DFT results

Task: estimate the HSE06 at r²SCAN's lattice result for the point defect N_{C} in carbon (Fd-3m, #227) (charge -1, C3v symmetry).
Answer: interatomic distance d_N–C from the defect N, averaged over 3 adjacent C atoms 1.438 Å